RPBE//rev-vdW-DF2 run on CH3CHCH3* → CH3CCH3* + H* on the Si/Ti-terminated C54-TiSi2(131) surface (lattice parameters a < b < c) (remark: not checked against measurements) finished: reaction energy (each species adsorbed separately) = 0.52 eV